Computed values

orthorhombic InGaAlP$_3$ in Pmm2, no. 25 by PET-OMat-S (machine-learned potential) => G$_H$ 40.99 GPa, VRH-averaged elastic modulus E 103.2 GPa, ν$_{VRH}$ 0.259, empirical Vickers hardness estimate 6.190 GPa, longitudinal sound speed in the polycrystalline material 5.813 km/s, transverse acoustic velocity v$_T$ in polycrystalline form 3.314 km/s